Calculated properties

Formula & Symmetry & Functional & Result \\
\hline
Ba3Pd4Zn4 & I-43m & MACE-MPA-0 (machine-learned potential) & shear modulus (Hill average) 17.48 GPa; Young's modulus (Hill average) 46.67 GPa; elastic constant C11 74.41 GPa; elastic constant C12 33.41 GPa; elastic constant C44 15.71 GPa; Poisson's ratio (Hill average) 0.335 \\
Ag2SiSSe2 & Cmc21 & PET-OMAD-S (machine-learned potential) & shear modulus (Hill average) 15.77 GPa; Young's modulus (Hill average) 43.10 GPa; highest zone-centre vibration of the computed cell 456.8 cm⁻¹; Poisson's ratio (Hill average) 0.366; longitudinal speed of sound in a polycrystal 3.742 km/s; transverse speed of sound in a polycrystal 1.718 km/s \\
Ni2AuInSb & P3m1 & MACE-MPA-0 (machine-learned potential) & shear modulus (Hill average) 38.73 GPa; Young's modulus (Hill average) 103.5 GPa; elastic constant C11 157.4 GPa; elastic constant C12 95.16 GPa; elastic constant C13 63.95 GPa; elastic constant C33 191.1 GPa \\
Hg3TeSe2 & Pm & Stillinger-Weber (force field) & shear modulus (Hill average) 16.80 GPa; Young's modulus (Hill average) 45.13 GPa; highest zone-centre vibration of the computed cell 209.8 cm⁻¹; energy of mixing from HgSe and HgTe in the R3m structure 8.672 meV/atom; Poisson's ratio (Hill average) 0.343; longitudinal speed of sound in a polycrystal 2.926 km/s \\